Formula, Case, Method, Remark, Result
gaseous Zn(OH)(dmap), name: (1-dimethylamino-2-propoxo)(hydroxo)zinc, G0W0@ωB97X-D3(BJ)//ωB97X-D3(BJ), not checked against measurements, "binding energy of occupied level 20 counted down from the HOMO, degenerate levels counted once 17.1 eV; binding energy of occupied level 21 counted down from the HOMO, degenerate levels counted once 19.0 eV; binding energy of occupied level 22 counted down from the HOMO, degenerate levels counted once 20.6 eV; binding energy of occupied level 23 counted down from the HOMO, degenerate levels counted once 22.8 eV; binding energy of occupied level 24 counted down from the HOMO, degenerate levels counted once 23.7 eV; binding energy of occupied level 25 counted down from the HOMO, degenerate levels counted once 24.2 eV"
gaseous In(EtCp)Me2, name: (ethylcyclopentadienyl)dimethylindium, G0W0@ωB97X-D3(BJ)//ωB97X-D3(BJ), not checked against measurements, "binding energy of occupied level 20 counted down from the HOMO, degenerate levels counted once 26.3 eV"
gaseous InPhCl2, name: dichloro(phenyl)indium, G0W0@ωB97X-D3(BJ)//ωB97X-D3(BJ), not checked against measurements, "binding energy of occupied level 20 counted down from the HOMO, degenerate levels counted once 25.4 eV; binding energy of occupied level 21 counted down from the HOMO, degenerate levels counted once 25.5 eV; binding energy of occupied level 22 counted down from the HOMO, degenerate levels counted once 25.8 eV; binding energy of occupied level 23 counted down from the HOMO, degenerate levels counted once 25.8 eV; binding energy of occupied level 24 counted down from the HOMO, degenerate levels counted once 26.8 eV"